Computed values

Task: estimate the LDA result for hexagonal GdAgGe (P6̄2m).
Answer: longitudinal wave velocity v_l 4.28 km/s, v_T 2.41 km/s and θ_Debye 294 K

Measurements on FePt (L1_0, P4/mmm) find a Debye temperature of 340 K (correlated Debye model).
Task: estimate the r²SCAN result for fct FePt.
Answer: longitudinal wave velocity v_l 4.71 km/s, v_T 2.41 km/s and θ_Debye 331 K